First-principles data

crystal  space group  system  functional  result
monoclinic Ca$_3$Ag$_6$Sn$_4$Si$_2$  C2/m  -  DFT (r2SCAN)  theoretical band gap 0.00 eV
Au5Ag  Cmmm  (010) surface, 12.4 Å film  DFT (r2SCAN)  theoretical band gap 0.00 eV
LiYbCu2P2  P-3m1  (10-10) surface, 13.6 Å film  DFT (r2SCAN)  surface energy per unit area 1.61 J/m²
ScPt2Si  Cmcm  -  DFT (r2SCAN)  lattice parameter a 3.702 Å; cell length b 9.859 Å; lattice parameter c 6.977 Å; crystal density 12.08 g/cc; average nearest-neighbor distance 2.520 Å; minimum distance between any two atoms 2.435 Å
hexagonal La$_2$Se$_2$HF  P-6m2  substitutional Ti impurity at the La site (next to 3 H), 1 out of 8  DFT (r2SCAN)  lattice parameter a 4.135 Å; lattice parameter c 8.107 Å; ⟨d$_{NN}$⟩ (dopant site, 3-fold coordination) 1.945 Å; lattice volume change on a per-atom basis -2.730 %
V2NbGa2  P4/mbm  -  HSE12s  mean atomic volume 14.7 Å3/atom
FeMn2S4  Cm  -  PBEsol+DMFT  largest screened d-shell local moment in the paramagnetic phase 3.838 Bohr magnetons; maximum instantaneous local moment of a d shell 3.972 Bohr magnetons
tetragonal YGa$_6$(101) surface  P4/nbm  thickness t = 11.6 Å  DFT (r2SCAN)  surface energy per unit area 0.90 J/m²